Computed values

Compound  Space group  Case  Functional  Remark  Result
clean W(110)  -  reaction MoO2Cl2 → MoOCl2* + O* at a full inhibitor layer of butanethiol (bound by BuSH → C4H9* + S* + ½ H2; 2.7 per nm²), supercell area 1.48 nm², p_gas = 10 Pa  transition-state theory on optB88-vdW//r²SCAN+rVV10  not checked against measurements; from a constrained structure, not a true saddle; the adsorbed precursor is ionized, so this holds only at about one per cell; the inhibitors move aside, over an unknown barrier; with estimated vibrations  log10(net TOF / s⁻¹) at 250 °C, without competing reactions 4.2; log10(net TOF / s⁻¹) at 400 °C, without competing reactions 4.2; log10(net TOF / s⁻¹) at 550 °C, without competing reactions 3.4
InP  -  Si_i, charge +2, defect conc. 1E20 cm-3, w/o free-carrier scattering  PBEsol (partly with r²SCAN force constants) + T-matrix and Boltzmann transport  the same calculation in r2SCAN missed its lab check on dopants that give free carriers; the defect's scattering is probably a little low  average defect scattering rate of 0.5 THz phonons from the force-constant difference alone 0.0092 ns⁻¹; average defect scattering rate of 1 THz phonons from the force-constant difference alone 0.93 ns⁻¹; average defect scattering rate of 1.5 THz phonons from the force-constant difference alone 33 ns⁻¹; average defect scattering rate of 2 THz phonons from the force-constant difference alone 85 ns⁻¹; average defect scattering rate of 3 THz phonons from the force-constant difference alone 260 ns⁻¹
bare Ru(0001)  -  Cl atom (bonded to 3 Ru of the surface) of reacted SiCl2 (split into ClSi (on Ru) and Cl (on Ru)), coverage 0.99 per nm²  r²SCAN ΔSCF on r²SCAN+rVV10 geometries  not checked against measurements; other products may be lower  Cl 2p3/2 BE shift (after adding the work function of the surface without adsorbates, reference: Cl attached to Si in SiCl2 vapor) -2.29 eV; initial-state contribution to the Cl 2p3/2 core-level shift relative to Cl bonded to Si in gas-phase SiCl2, with the work function of the adsorbate-free surface added 0.92 eV; final-state term of ΔBE(Cl 2p3/2) vs. Cl bonded to Si in gas-phase SiCl2, after adding the work function Φ of the adsorbate-free surface -3.21 eV
β-Si3N4  -  Au_Si, charge -2, spin 1/2, about C1 symmetry, nucleus: N with 3 Si at 1.72 to 1.75 Å, 4.65 Å from the atom with the most spin  r²SCAN on HSE06 geometries  -  C_Q(¹⁴N) -2.19 MHz; Voronoi spin population of the atom 0.024 electrons
unimolecular decomposition of the isolated BH2(OH) cation to BH2 + OH⁺  -  -  ωB97M-V//ωB97X-D3(BJ)  not checked against measurements  energy of dissociation at 0 K 8.55 eV
H2 adsorbed on Si/Ti-terminated C54-TiSi2(131) (axes a < b < c)  -  -  detailed balance with unit sticking on r²SCAN+rVV10//rev-vdW-DF2  the same calculation in rev-vdW-DF2 missed its lab check on binding energies  log10(k_d/s⁻¹) for desorption at 200 °C 9.9; log10(k_d/s⁻¹) for desorption at 300 °C 10.6; log10(k_d/s⁻¹) for desorption at 400 °C 11.0
alpha-Al2O3  -  Hf_Al, charge state q = 0, spin S = 1/2, defect density 1×10²⁰ cm⁻³  PBEsol (partly with r²SCAN force constants) + T-matrix and Boltzmann transport  the same calculation in r2SCAN missed its lab check; leaves out scattering by the defect's spin or reorientation; the force constants are rough; sensitive to a small gap between the defect's levels  average defect scattering rate of 2 THz phonons from the force-constant difference alone 0.37 ns⁻¹; average defect scattering rate of 3 THz phonons from the force-constant difference alone 1.9 ns⁻¹; average defect scattering rate of 4 THz phonons from the force-constant difference alone 6.2 ns⁻¹; average defect scattering rate of 6 THz phonons from the force-constant difference alone 69 ns⁻¹; average defect scattering rate of 8 THz phonons from the force-constant difference alone 97 ns⁻¹; average defect scattering rate of 12 THz phonons from the force-constant difference alone 120 ns⁻¹
CHC(C)O adsorbed on Rh(211)  -  -  rev-vdW-DF2  this method missed its lab check  ΔE_form with CH4, H2O and H2 gases as the energy reference 3.45 eV
TiFe  Pm-3m  r2SCAN structure  LAK + Boltzmann transport with a constant mean free path  the same calculation in r2SCAN missed its lab check  n_H(295 K) from the magnitude of the mean Hall coefficient 1.59 ×10²² cm⁻³; 295 K Hall mobility per nm of MFP 1.57 cm2/V·s
amorphous In-Ga-Zn oxide (In:Ga:Zn = 3:1:2)  -  In atom (with a share of the trapped electrons; neighbours O at 2.16, 2.16, 2.21, 2.29 and 2.29 Å; nearest metal In at 2.96 Å; 1.89 Å from the defect) at an O vacancy (charge 0; the missing O was bonded to 2 In and 1 Ga; nearest metals In at 1.7 Å, In at 1.9 Å, Ga at 2.3 Å, In at 3.3 Å and In at 3.7 Å)  LAK on r²SCAN geometries  such values missed their lab check, which had only other elements; a learned potential made the glass; it may ionize in a larger cell  indium-115 quadrupolar coupling C_Q 154 MHz; EFG asymmetry parameter η 0.23
gaseous VH4⁺  -  triplet, rearranged, cation of: vanadium tetrahydride  B2GP-PLYP-D3(BJ)//ωB97X-D3(BJ)  the singlet is spin-contaminated, so the true gap may differ much; spin-contaminated  ΔE_elec(singlet − triplet) 0.36 eV
amorphous indium gallium zinc oxide with an atomic ratio of In:Ga:Zn = 2:2:1  -  O atom (bonded to 1 In and 2 Ga at 1.84 to 2.22 Å), quenched sample no. 8, free of defects  r²SCAN  such values missed their lab check; a learned potential made the glass  ¹⁷O quadrupole coupling constant (C_Q) 5.48 MHz; EFG asymmetry parameter η 0.17
2D NbOCl2 (monolayer, NbOI2 prototype)  -  at +2% strain along the metal-oxygen chain axis with the other axis held, uniform polarization reversal at fixed lattice, s is the path length over all atoms  r²SCAN+rVV10  not checked against measurements  energy relative to the start at s = 0.07 Å 6.7 meV per 8-atom cell; energy relative to the start at s = 0.13 Å 40.2 meV per 8-atom cell; energy relative to the start at s = 0.22 Å 82.8 meV per 8-atom cell; energy relative to the start at s = 0.31 Å 39.6 meV per 8-atom cell; energy relative to the start at s = 0.4 Å 17.3 meV per 8-atom cell
melt-quenched amorphous InGaZnO4 (quench rate 3 K/ps)  -  O atom (neighbours Zn at 1.99 Å (which has 4 O), In at 2.17 Å (6 O), In at 2.25 Å (6 O), In at 2.27 Å (6 O); 2.47 Å from the defect) at interstitial H (charge 0; as H on metal; nearest metals Zn at 1.8 Å, Zn at 1.9 Å, In at 2.5 Å, Ga at 2.8 Å and Zn at 3.4 Å)  r²SCAN  a learned potential made the glass; the structure isn't a minimum in HSE06; this form is never the stable one in HSE06  s-channel spin population in the atom's projector augmented-wave sphere 0.003 electrons; p-projected spin density integrated over the atomic PAW sphere 0.069 electrons
gas-phase dissociative ionization e⁻ + guan → CH3CHNC(N(CH3)2)NCH(CH3)2 + CH3⁺ + 2 e⁻  -  parent molecule: the neutral radical of the N,N'-diisopropyl-2-dimethylamidoguanidinato ligand  r²SCAN-D4//ωB97X-D3(BJ)  not checked against measurements  thermodynamic threshold energy at 0 K 11.04 eV
gaseous HfHCl3⁺  -  doublet, cation of: trichlorohydridohafnium  ωB97X-D3(BJ)  -  minimum Cl atomic spin population (Hirshfeld) 0.00; maximum Hirshfeld atomic spin population for Cl 0.36
Pd2Si  P-62m  interstitial H, most stable site, H taken from H2 gas  PBEsol on rescaled r²SCAN geometries  not checked against measurements  solution energy without ZPE correction 0.50 eV; heat of solution with the ZPE correction calculated in r2SCAN 0.52 eV
isolated Ru adatom on a pseudomorphic Ta monolayer on Mo(110)  -  -  RPBE  the same calculation in r2SCAN+rVV10 missed its lab check on metal adatoms; the added element's arrangement is assumed  E_ads (vs. isolated atom, negative = bound) -6.084 eV
amorphous indium gallium zinc oxide with an atomic ratio of In:Ga:Zn = 5:1:3  -  O atom (bonded to 2 In and 1 Zn; 2.67 Å from the defect) at an O vacancy holding two H (charge +2; as one H on metal and a hydroxyl; the missing O was bonded to 3 In and 1 Ga; nearest metals Ga at 1.8 Å, In at 2.3 Å, In at 2.3 Å, In at 2.3 Å and In at 3.5 Å)  r²SCAN  such values missed their lab check; a learned potential made the glass  ¹⁷O quadrupole coupling constant (C_Q) 3.60 MHz; EFG asymmetry parameter η 0.74
fcc YH2  -  r2SCAN-optimized geometry  r²SCAN with spin–orbit coupling + Boltzmann transport with a constant relaxation time  the same calculation in r2SCAN missed its lab check on Hall coefficients for a constant mean free path  ordinary Hall coefficient for ω_cτ ≪ 1 at 295 K (R_H < 0 for electrons) -0.049 ×10⁻¹⁰ m³/C
one Ag atom on free-standing pristine monolayer 1H-WS2  -  where it lands, in a periodic sheet of 81 atoms  HSE06+rVV10 on r²SCAN+rVV10 geometries  -  HOMO level, with the atom-side vacuum level as zero -4.41 eV; E_LUMO − E_vac (atom side) -3.73 eV
2H-WS2  -  As_S  DD-RSH-CAM  this method missed its lab check  highest thermodynamically stable charge state 0.00 e; lowest stable defect charge state -1 e
bond cleavage in CH2CHC* yielding CHCHC* + H* on ε-TaN(10-11) terminated by N atoms  -  -  harmonic transition-state theory on RPBE//rev-vdW-DF2  -  decadic logarithm of the forward rate coefficient in s⁻¹ at 200 °C 3.1; decadic logarithm of the forward rate coefficient in s⁻¹ at 300 °C 4.9; decadic logarithm of the forward rate coefficient in s⁻¹ at 400 °C 6.2; 300 °C reverse rate constant per site at unit coverages, log10(k/s⁻¹) 3.1
m-HfO2(001), clean surface  -  etch step CF3I(g) → CF3 (on 1 O) + I (on 2 Hf) (CF3I breaking its C-I bond), simulation cell with a 1.06 nm² cross-section parallel to the surface  r²SCAN+rVV10  not checked against measurements; the surface is metastable, as it has a lower form  activation energy from the adsorbed state 1.61 eV; transition-state energy relative to the separated reactants 0.82 eV; E_a,rev 3.99 eV; overall barrier (largest rise from any state to a later one) 1.61 eV